With GGA-PBEsol, we obtain for yttrium manganese boride (YMn2B2) in I4/mmm an elastic constant C13 of 54.44 GPa, an elastic constant C33 of 163.1 GPa, an elastic constant C44 of 141.4 GPa, a highest spin moment of any atom of 0.840 Bohr magnetons and a polycrystalline Poisson's ratio ν (Hill average) of 0.200.
With GGA-PBEsol, we obtain for the Ru-Rh-Co compound Ru2RhCo3 in P3m1 an elastic constant C13 of 151.8 GPa, an elastic constant C33 of 492.9 GPa, an elastic constant C44 of 115.8 GPa, a highest spin moment of any atom of 1.702 Bohr magnetons, a polycrystalline Poisson's ratio ν (Hill average) of 0.278 and a polycrystalline longitudinal elastic wave velocity vl of 6.458 km/s.